| formula | space group | method | atomic volume [A^3/atom] |
|---|---|---|---|
| ordered Ir$_3$Sn$_{0.5}$Ge$_{0.5}$ | I$\bar{4}$2m | r2SCAN | 15 |